Calculated properties

Q: What does HSE06 give for a neutral vacant Mo site (VMo) (site 1 of 3) in TaWMo₆ in P4/mmm (supercell size: 32 atoms, reference: pure elements) (remark: doubtful: it includes the strain energy of another functional's geometry)?
A: The defect formation energy is 4.86 eV.

Task: estimate the OFR2 result for a neutral vacant Se site (VSe) in Cu₃PSe₄ in P4̄3m (supercell size: 32 atoms, reference: pure elements) (remark: doubtful: it includes the strain energy of another functional's geometry).
Answer: defect formation energy 1.31 eV

Task: estimate the MACE-MPA-0 (machine-learned potential) result for a neutral vacant Te site (VTe) (site 2 of 3) in Ba₂AlTe₄ in P2₁/m (supercell size: 28 atoms, reference: pure elements) (remark: doubtful: the cells may differ in a second way, such as a distortion that only some of them made, so their differences needn't come from the stated change).
Answer: defect formation energy 2.08 eV

Q: What does MS1 give for a neutral vacant Ba site (VBa) (next to 2 Al and 10 Ga) in ordered BaGa₁.₅Al₀.₅ in Fmmm (supercell size: 24 atoms, reference: pure elements) (remark: doubtful: it includes the strain energy of another functional's geometry)?
A: The defect formation energy is 3.04 eV.